First-principles data

## Fe₂Ir (Cmcm)
r2SCAN results
bulk modulus: 221 GPa

## YFeAl (Imma)
r2SCAN results
bulk modulus: 82 GPa

## Sc₄Cr₂O₉ (P3̄c1)
r2SCAN+U results
bulk modulus: 198 GPa

## NaNbS₂ (P6₃/mmc)
r2SCAN results
bulk modulus: 83 GPa